Computed values

At the detailed balance with unit sticking on r²SCAN+rVV10//rev-vdW-DF2 level, the CH3NCCH2–ScSi(010) adsorption system (scandium/silicon surface termination, Miller indices in the c < a < b setting) (remark: the same calculation in rev-vdW-DF2 missed its lab check on binding energies) shows a log10(k_des/s⁻¹) at 200 °C of -12.3, a log10(k_des/s⁻¹) at 300 °C of -6.9 and a log10(k_des/s⁻¹) at 400 °C of -3.2. At the detailed balance with unit sticking on optB88-vdW//rev-vdW-DF2 level, MoO2F2 adsorbed on Mo(111) (remark: the same calculation in rev-vdW-DF2 missed its lab check on binding energies) shows a log10(k_des/s⁻¹) at 200 °C of -39.0, a log10(k_des/s⁻¹) at 300 °C of -29.0 and a log10(k_des/s⁻¹) at 400 °C of -22.0. According to detailed balance with unit sticking on rev-vdW-DF2, Cu(P(CH3)3)(acac) adsorbed on Al-terminated θ-CuAl2(001) (acac: acetylacetonate) (remark: this method missed its lab check on binding energies; a bond is so stretched that an adsorbate may be little more than its pieces) has a log10(k_des/s⁻¹) at 200 °C of -18.8, a log10(k_des/s⁻¹) at 300 °C of -12.0 and a log10(k_des/s⁻¹) at 400 °C of -7.2. According to detailed balance with unit sticking on rev-vdW-DF2, SiCl4 adsorbed on Si-terminated TiSi(210) (axes b < c < a) (remark: this method missed its lab check on binding energies) has a log10(k_des/s⁻¹) at 200 °C of 10.4, a log10(k_des/s⁻¹) at 300 °C of 11.2 and a log10(k_des/s⁻¹) at 400 °C of 11.8. According to detailed balance with unit sticking on r²SCAN+rVV10//rev-vdW-DF2, SiH3OCH3 adsorbed on Si-terminated NbSi2(10-12) (remark: the same calculation in rev-vdW-DF2 missed its lab check on binding energies; some starts fell apart, so it may be short-lived) has a log10(k_des/s⁻¹) at 200 °C of 5.0, a log10(k_des/s⁻¹) at 300 °C of 7.3 and a log10(k_des/s⁻¹) at 400 °C of 8.8. At the detailed balance with unit sticking on r²SCAN+rVV10//rev-vdW-DF2 level, adsorbed MoOBr4 on the Mo–Si-terminated t-MoSi2(110) surface (t = tetragonal) (remark: the same calculation in rev-vdW-DF2 missed its lab check on binding energies) shows a log10(k_des/s⁻¹) at 200 °C of -43.1, a log10(k_des/s⁻¹) at 300 °C of -32.5 and a log10(k_des/s⁻¹) at 400 °C of -25.1. According to detailed balance with unit sticking on rev-vdW-DF2, SiH(CH3)3 on Ru(0001) (remark: this method missed its lab check on binding energies) has a log10(k_des/s⁻¹) at 200 °C of 11.2, a log10(k_des/s⁻¹) at 300 °C of 11.8 and a log10(k_des/s⁻¹) at 400 °C of 12.3. At the detailed balance with unit sticking on r²SCAN+rVV10//rev-vdW-DF2 level, HI* on mixed Ru/Si-terminated RuSi(110) (CsCl structure) (remark: the same calculation in rev-vdW-DF2 missed its lab check on binding energies) shows a log10(k_des/s⁻¹) at 200 °C of 8.3, a log10(k_des/s⁻¹) at 300 °C of 9.4 and a log10(k_des/s⁻¹) at 400 °C of 10.1. At the detailed balance with unit sticking on rev-vdW-DF2 level, Al(CH3)F2 adsorbed on Al-terminated Al3Ta(110) (remark: this method missed its lab check on binding energies) shows a log10(k_des/s⁻¹) at 200 °C of -4.2, a log10(k_des/s⁻¹) at 300 °C of -0.5 and a log10(k_des/s⁻¹) at 400 °C of 2.1. At the detailed balance with unit sticking on optB88-vdW//rev-vdW-DF2 level, Al(CH3CH(CH2)CH3)2(Me-amd)* on Al–Co-terminated CoAl(110) (Me-amd: N,N'-dimethylacetamidinate) (remark: the same calculation in rev-vdW-DF2 missed its lab check on binding energies; the program warned about an electronic state) shows a log10(k_des/s⁻¹) at 200 °C of -1.2, a log10(k_des/s⁻¹) at 300 °C of 2.8 and a log10(k_des/s⁻¹) at 400 °C of 5.6. At the detailed balance with unit sticking on rev-vdW-DF2 level, I(ads) on Ti5Si3(0001), Si/Ti-terminated (remark: this method missed its lab check on binding energies; the program warned about an electronic state) shows a log10(k_des/s⁻¹) at 200 °C of -28.8, a log10(k_des/s⁻¹) at 300 °C of -21.3 and a log10(k_des/s⁻¹) at 400 °C of -16.1. At the detailed balance with unit sticking on r²SCAN+rVV10//rev-vdW-DF2 level, AlHBr2 adsorbed on the Al-terminated (110) surface of γ-TiAl (remark: the same calculation in rev-vdW-DF2 missed its lab check on binding energies; the slab's lower magnetic state isn't used) shows a log10(k_des/s⁻¹) at 200 °C of -6.6, a log10(k_des/s⁻¹) at 300 °C of -2.5 and a log10(k_des/s⁻¹) at 400 °C of 0.3.